DFT results

[LDA] Hf0.5Zr0.5O2 (Pca2₁), (111) film, 0% biaxial strain, Hf16Zr16O64 SQS cell, single domain, axis 1 = long axis, axis 3 ∥ P (fluorite reference) (remark: not checked against measurements): elastic stiffness coefficient c11 (Voigt notation) = 419 GPa, elastic stiffness coefficient c22 (Voigt notation) = 407 GPa, elastic stiffness coefficient c33 (Voigt notation) = 388 GPa, elastic stiffness coefficient c23 (Voigt notation) = 137 GPa, elastic stiffness coefficient c13 (Voigt notation) = 133 GPa, elastic stiffness coefficient c12 (Voigt notation) = 171 GPa
[PBEsol] polar orthorhombic (Pca21) Hf0.5Zr0.5O2 with Zn on 6.25% of the cation sites and compensating vacancies on 3.12% of the O sites, stress-free, one quasi-random Hf15Zr15Zn2O62 cell, single domain, axis 1 the long one and 3 along the polarization as counted from fluorite (remark: not checked against measurements): elastic stiffness coefficient c11 (Voigt notation) = 334 GPa, elastic stiffness coefficient c22 (Voigt notation) = 360 GPa, elastic stiffness coefficient c33 (Voigt notation) = 371 GPa, elastic stiffness coefficient c23 (Voigt notation) = 127 GPa, elastic stiffness coefficient c13 (Voigt notation) = 109 GPa, elastic stiffness coefficient c12 (Voigt notation) = 136 GPa
[LDA] wurtzite AlN with Zn on 4.17% of the cation sites and Si on 4.17% of the cation sites, stress-free, one quasi-random Al44Zn2Si2N48 cell, single domain (remark: not checked against measurements): elastic stiffness coefficient c11 (Voigt notation) = 392 GPa, elastic stiffness coefficient c12 (Voigt notation) = 143 GPa, elastic stiffness coefficient c13 (Voigt notation) = 112 GPa, elastic stiffness coefficient c33 (Voigt notation) = 375 GPa, elastic stiffness coefficient c44 (Voigt notation) = 113 GPa
[PBEsol] In-substituted wurtzite Al0.67Sc0.33N (16.7% cation-site substitution), unstressed single-domain crystal, disorder represented by a single Al24Sc16In8N48 quasirandom cell (remark: not checked against measurements): elastic stiffness coefficient c11 (Voigt notation) = 269 GPa, elastic stiffness coefficient c12 (Voigt notation) = 139 GPa, elastic stiffness coefficient c13 (Voigt notation) = 124 GPa, elastic stiffness coefficient c33 (Voigt notation) = 191 GPa, elastic stiffness coefficient c44 (Voigt notation) = 81 GPa